At the HSE06 ΔSCF level, an added Sn atom (bonded to 6 O at 2.01 to 2.14 Å; 3.0 Å into the amorphous InGaZnO4 from the interface) at Sn on Ga's site with added F (charge 0; 2.8 Å into the amorphous InGaZnO4 from the interface) in a stack of amorphous InGaZnO₄ capped with amorphous Al₂O₃ (remark: atoms' shifts narrowly missed their lab check; one small model of the interface; includes a wider rearrangement of the stack) shows a Sn 3d5/2 core-level binding energy referenced to the a-InGaZnO₄ VBM (calibrated against one experimental line) of 484.08 eV.